Calculated properties

Crystal & Case & Theory & Remark & Adsorption energy before reaction (negative if bound) [eV] & Reaction energy (from the separated reactants to the separated products) [eV] & Reaction energy (from the separated reactants to the adsorbed products, before desorption) [eV] & Desorption energy of the gaseous product [eV] \\
\hline
Si(111), with one H on each top Si atom & etch step (*Si)Ge(OH)3 + H2O(g) → *SiH + Ge(OH)4(g) (H2O breaking the last Ge-Si back bond), 1.15 nm² cell & RPBE//r²SCAN+rVV10 & not checked against measurements & -0.19 & -0.05 & 0.05 & -0.11 \\
F-covered α-cristobalite SiO2(101), 4.9 F per nm² & ligand transfer F* + SiCl2(CH3)2 → Cl* + SiFCl(CH3)2, which hands Cl to a top Si atom (originally bonded to 3 O and 1 F), 1.63 nm² slab cell & RPBE//r²SCAN+rVV10 & not checked against measurements & 0.23 & 0.11 & 0.30 & -0.19 \\